Calculated properties

Compound  Space group  Method  Theoretical energy band gap [eV]
Ga<sub>2</sub>Li<sub>2</sub>STe<sub>3</sub>  C2, No. 5  hybrid DFT (HSE06)  2.73